{"compound": "aqueous conversion of [Bi(C3H4N2)(H2O)7]³⁺ (dodecahedral, singlet, ligand bound by 1 ring N, protonated at ring N) to [Bi(C3H4N2)(H2O)8]³⁺ (capped square antiprismatic, singlet, ligand bound by 1 ring N, protonated at ring N)", "system": "balanced by liquid water; ligand, in any protonation state: pyrazole", "method": "LC-ωPBE-D3(BJ)/SMD//B3LYP-D4 with no outer waters", "remark": "not checked against measurements", "standard Gibbs energy change (ΔG°, 25 °C) [kJ mol⁻¹]": 16.0}
{"compound": "pristine W(110)", "system": "C atom (in C6H15NSi; bonded to 3 H and C; one of 3 alike) of reacted SiH3(NiPr2) (split into C6H16NSi (on W) and H (on W)), adsorption density 0.88 nm⁻²", "method": "r2SCAN ΔSCF on r2SCAN+rVV10 geometries", "remark": "not checked against measurements; other products may be lower", "initial-state contribution to the C 1s core-level shift relative to C bonded to 3 H and C in gas-phase SiH₃(NiPr₂) (work function of the adsorbate-free surface added) [eV]": 1.31}
{"compound": "gas-phase reaction [Zn(NEtMe)2]2 → 2 Zn(NEtMe)2", "method": "a collision-limit estimate on ωB97M(2)//PBE0-D3(BJ)", "remark": "not checked against measurements", "log₁₀ of the upper-bound high-pressure-limit rate coefficient in s⁻¹ at 200 °C": 2.7, "log₁₀ of the upper-bound high-pressure-limit rate coefficient in s⁻¹ at 300 °C": 5.8, "log₁₀ of the upper-bound high-pressure-limit rate coefficient in s⁻¹ at 400 °C": 8.0}
{"compound": "Ir(111), with a quarter layer of O in fcc hollows (2×2)", "system": "surface Ir atom (bonded to 9 Ir, and to S of the adsorbate; 1.2 Å below the adsorbate-free surface's top heavy atom) beside intact adsorbed H2S, coverage 0.98 per nm²", "method": "r2SCAN+rVV10", "shortest Ir–Ir bond [Å]": 2.73, "length of the longest iridium–iridium bond [Å]": 2.75, "Ir–S(ads) bond length [Å]": 2.33}
{"compound": "amorphous Al₂O₃ with 7.2 OH/nm²", "system": "reaction O-H* + SiMe2(C2H4CF3)(NMe2) → O-SiMe2(C2H4CF3)* + HNMe2 (SiMe2(C2H4CF3)(NMe2) = (dimethylamino)dimethyl(3,3,3-trifluoropropyl)silane), 1.11 nm² surface unit cell", "method": "rev-vdW-DF2//r2SCAN+rVV10", "remark": "not checked against measurements; one patch of a glass that a learned potential made; the slab has a lower form", "reaction energy to the fully separated products, referenced to the separated reactants [eV]": -1.09}
{"compound": "hydrogen interstitial (H_i) in a-In-Ga-Zn-O with In:Ga:Zn = 5:1:6", "method": "HISS", "remark": "a learned potential made the glass; not checked against measurements; some of its traps are shallow in r2SCAN, and may ionise in a larger cell", "SD of the (+1/-1) CTL over sites [eV]": 0.21, "std. dev. of ε(+1/-1) across sites, each charge state taken after any hop to lower energy [eV]": 0.19}
{"compound": "diamond cubic Si", "space_group": "Fd-3m", "system": "B on Si's site next to interstitial Mn, in its lowest form at each charge", "method": "r²SCAN", "minimum eigenvalue of the elastic dipole tensor P(q = +1), electron chemical potential at the VBM (positive for a defect that expands the host) [eV]": -7.0, "intermediate principal double-force moment of the defect (elastic dipole, positive = expansive), charge +1, Fermi level at the top of the valence band [eV]": -4.0, "largest eigenvalue of the defect force-dipole tensor at charge +1, with the Fermi level at the valence band edge (positive when the defect expands the lattice) [eV]": -4.0}
{"compound": "4-monolayer-thick WSe₂ film stacked AbA/BcB/CbC/BcB from bottom to top", "system": "stacking listed bottom to top, anions in uppercase", "method": "r2SCAN+rVV10", "remark": "not checked against measurements", "valence band edge E_v at the zone centre relative to the vacuum above the top surface [eV]": -5.089, "VBM weight on layer 1 from the bottom [%]": 8, "VBM weight on layer 2 from the bottom [%]": 39, "VBM weight on layer 3 from the bottom [%]": 42, "VBM weight on layer 4 from the bottom [%]": 11, "E_CBM at wave vector 0.53 × ΓK w.r.t. the vacuum above the top surface [eV]": -3.825}
{"compound": "Ba1 Pb6 Rh3", "space_group": "Cmcm, orthorhombic", "system": "relaxed using the r2SCAN functional, c the shortest axis and b the longest", "method": "LAK", "G/A (ballistic) across (111) [×10¹⁵ S/m²]": 0.390}
{"compound": "gas-phase reaction YMe3 + H2O → YMe2(OH) + CH4", "method": "ωB97M-V//PBE0-D3(BJ)", "remark": "not checked against measurements", "reaction enthalpy ΔH_r at T = 298 K [kJ mol⁻¹]": -201.7, "G(products) − G(reactants) at 298 K and 1 bar [kJ mol⁻¹]": -202, "G(products) − G(reactants) at 500 K and 1 bar [kJ mol⁻¹]": -202, "G(products) − G(reactants) at 700 K and 1 bar [kJ mol⁻¹]": -202}
{"compound": "Si-terminated Mo₃Si(110) with one Mo atom 2.4 Å below the surface replaced by Cl", "method": "RPBE on rescaled rev-vdW-DF2 geometries", "remark": "the same calculation in rev-vdW-DF2 missed its lab check on pure metals; metastable, as a structure with a displaced host atom lies over 1 eV lower", "reaction energy for substituting Cl for Mo, consuming HCl(g) and yielding ½ H₂(g) and Mo(s) [eV]": 5.05, "E_segr from a like site at 4.1 Å depth to this site (negative if exothermic) [eV]": 0.22}
{"compound": "gaseous Rh(C2H5)Cl2", "method": "ωB97M-V//ωB97X-D3(BJ)", "remark": "a ground state's spin is unsure", "multiplicity of the most stable spin state": 1}
{"compound": "(101) facet of SiO₂ (α-cristobalite) terminated by NH₂ at an areal density of 4.9 nm⁻²", "system": "band of the antisymmetric N-H stretch of NH2 bonded to Si (4 modes per cell) at the reacting site after the step N-H* + HfCl4 → N-HfCl3* + HCl, 1.6 nm² supercell", "method": "r2SCAN+rVV10", "remark": "such values missed their lab check in r2SCAN+rVV10; one of several forms of this termination; the product may have lower forms", "intensity-weighted mean harmonic frequency [cm⁻¹]": 3575, "Morse-corrected vibrational frequency [cm⁻¹]": 3417, "harmonic band position after H → D exchange [cm⁻¹]": 2632}
{"compound": "Ni(111) slab, initially bare, with Cl surface coverage of 19.2 atoms per square nanometre", "system": "reaction HCl(g) → Cl(surface) + 1/2 H2(g), surface unit cell of 0.62 nm²", "method": "r2SCAN+rVV10", "remark": "this method missed its lab check; a lower structure may exist; a rebuilt layer, which a real surface needn't reach", "integral reaction energy at this coverage, averaged from zero coverage [eV]": -0.63}
{"compound": "gas-phase dipolar dissociation e⁻ + MoBr(CO)₃ → MoBr(CO)₂⁻ + CO⁺ + e⁻", "method": "r2SCAN-D4//ωB97X-D3(BJ)", "remark": "not checked against measurements", "thermochemical threshold at 0 K [eV]": 13.41}
{"compound": "an O vacancy with added Cl near the interface of amorphous HfO2 on amorphous InGaZn4O7", "system": "0.2 Å into the amorphous HfO2 from interface 1", "method": "HISS", "remark": "one site in one model; shallow levels aren't counted", "q for E_VBM ≤ E_F ≤ E_CBM in a-InGaZn₄O₇ [e]": 1}